| Compound | Symmetry | Case | Method | Remark | γ$_{surf}$ [J m⁻²] |
|---|---|---|---|---|---|
| orthorhombic ordered PbZr$_{0.5}$Ti$_{0.5}$O$_3$ | Amm2 | (010)-oriented surface, 8.0 Å thick film | LDA | doubtful: it includes the strain energy of another functional's geometry | 0.9 |
| tetragonal Ga$_2$Te$_5$ | I4/m | (100)-oriented surface, 11.8 Å thick film | SevenNet-l3i5 (machine-learned potential) | - | 0.1 |
| CoNiSi4 | Pmmn | (100) surface, 7.6 Å film | PBE | - | 1.5 |
| ferroelectric LiO$_3$Ta | R3c | (11-20)-oriented surface, 10.3 Å thick film | PBEsol | - | 1.3 |
| trigonal As$_2$CdO$_6$ | P-31m | (11-20)-oriented surface, 7.3 Å thick film | PBE | doubtful: it includes the strain energy of another functional's geometry | 1.0 |
| Cd2P3I | C2/c | (001) surface, 3.7 Å film | r2SCAN | - | 0.4 |
| Nb4CNS2 | P-3m1 | (11-20) surface, 5.0 Å film | MACE-MPA-0 (machine-learned potential) | - | 1.5 |
| orthorhombic MgO$_2$Sr | Pnma | (001)-oriented surface, 5.7 Å thick film | PBE | - | 0.9 |